Computed values

With r²SCAN, we obtain for Li1 Ni4 Pa1 [F-43m, No. 216] a V/N of 13.3 Å³ per atom.
With r²SCAN, we obtain for cubic copper oxyselenite a Se–O nearest-neighbor distance of 1.71 Å and a Cu–O nearest-neighbor distance of 1.90 Å.